DFT results

| crystal | space group | system | method | substitutional energy [eV] |
|---|---|---|---|---|
| ScTiSi | P4/nmm | V substituting for Ti, 1 in 8 | DFT (r2SCAN) | 0.1 |